First-principles data

* CuAu-ordered Ga0.5Al0.5As [P-4m2, tetragonal], Ir atom occupying a Ga lattice site (IrGa), chemically ordered alloy, elemental reservoirs (Δμi = 0 for all species): r²SCAN with HSE06 band edges (remark: not checked against measurements) formation energy with Fermi level in mid gap 2.61 eV, most stable charge with Fermi level in mid gap 0.00 e
* Na-doped ZnSe (F-43m, 6.9×10²⁰ cm⁻³, 3.12% of Zn sites substituted), periodic charge-neutral doping, pristine r2SCAN lattice constants, SOC not included: TASK on r²SCAN geometries (remark: not checked against measurements) shift of the valence band edge on doping (aligned at the host's cores) 0.069 eV, spectral weight kept by the valence band edge 93 %, share of the valence band edge on Na 0.1 %, shift of the conduction band edge on doping (aligned at the host's cores) 0.097 eV, spectral weight kept by the conduction band edge 95 %, share of the conduction band edge on Na 0.1 %
* atomic I on tetragonal-phase WSi2(112), Si termination, precovered by 6.4 I per nm², 1.24 nm² surface supercell: rev-vdW-DF2 (remark: this method missed its lab check on clean surfaces; the surface itself rearranges) adsorption energy (negative if bound) -2.08 eV, change in adsorption energy from the clean surface (positive if weaker) 0.67 eV
* monoclinic (P21/c) HfO2 with Sc on 6.25% of the cation sites and H on 3.12% of the anion sites, stress-free, one quasi-random Hf30Sc2O62H2 cell: r²SCAN+rVV10 density 9.770 g/cm³, effective polar phonon frequency 358 cm-1
* the gas-phase insertion HfF4 + SiHCl → Hf(SiHClF)F3: ωB97X-D3(BJ) (remark: an atom bridges the metal and another atom in the product) Hf-F distance (broken bond, in the product) 3.78 Å, Hf-F Mayer bond order (broken bond, in the product) 0.00, Hf-Si distance (new bond in the product) 2.68 Å, Hf-Si Mayer bond order (new bond in the product) 0.79, Si-F distance (new bond in the product) 1.60 Å, Si-F Mayer bond order (new bond in the product) 1.12
* the reaction Nb(CH3)3Cl2* → Nb(CH2)(CH3)2Cl2* + H* on Si-terminated NbSi2(10-12) precovered with 3.3 N(CH3)2 per nm², 1.53 nm² cell: harmonic transition-state theory on RPBE//rev-vdW-DF2 (remark: the layer rearranges into a higher form than its reference, and a lower one may exist; the search may have missed a lower arrangement of the layer; may be too fast, as any rise to the separated fragments isn't counted; the reactant is unbound in this method, so this means little) log10 of the forward rate constant in s⁻¹ (200 °C) 9.0, log10 of the forward rate constant in s⁻¹ (300 °C) 9.7, log10 of the forward rate constant in s⁻¹ (400 °C) 10.2
* glassy Ga2O3, Ga atom (bonded to 4 O at 1.76 to 2.14 Å), defect-free, melt-quenched sample 5: r²SCAN with semicore states (remark: such values missed their lab check; a learned potential made the glass) quadrupole coupling C_Q of ⁷¹Ga 42.9 MHz
* amorphous In-Ga-Zn oxide (In:Ga:Zn = 1:2:1), O atom (bonded to 3 In and 1 Ga; 3.09 Å from the defect) at an O vacancy holding one H (charge +1; as H on metal; the missing O was bonded to 1 In and 2 Zn; nearest metals Zn at 1.9 Å, In at 1.9 Å, Zn at 1.9 Å, Ga at 3.5 Å and Ga at 3.7 Å): LAK on r²SCAN geometries (remark: such values missed their lab check; a learned potential made the glass; includes a lasting rearrangement of the glass) quadrupole coupling C_Q of ¹⁷O 2.33 MHz
* bare Ir(111), ordered monolayer of the carboxylic acid C7H6O2 (R-COOH → RCOO* + ½ H2, R = phenyl): rev-vdW-DF2 (remark: this kind of calculation missed its lab check) packing density with the lowest energy per molecule (out of 3.93, 4.49 and 5.24) 3.93 molecules/nm²
* baddeleyite-type HfO2, hafnium–oxygen divacancy (VHf–VO), 3-fold Hf-coordinated O site, mean distance 2.08 Å, total magnetic moment 1 μB for q = -1 and 0 μB for q = -2: HISS (remark: one charge is never the lowest (negative U); the host also self-traps holes; from an extrapolated curve; such barriers missed their lab check, and real ones can be far lower) classical capture barrier from the configuration-coordinate curves (hole capture at charge -2) 0.05 eV
* bare (110)-oriented molybdenum surface, C atom (bonded to 3 H and C; one of 3 alike) of intact adsorbed tBuNH2, surface coverage 0.89 nm⁻²: RPBE ΔSCF on r²SCAN+rVV10 geometries (remark: not checked against measurements) core-level C 1s binding-energy shift (relative to C bonded to 3 H and C in gaseous tBuNH2, after adding the adsorbate-free surface's work function) -0.94 eV
* zircon-type HfSiO4, complex of a B atom occupying a Si lattice site and a Si antisite on the Hf site (BSi–SiHf), charge -1, atom: B with 4 O at 1.45 to 1.57 Å, part of the defect: HSE06 ΔSCF on r²SCAN geometries (remark: such values missed their lab check, which had only other elements) core-level B 1s binding-energy shift (relative to B on Si's site at charge -1) 0.39 eV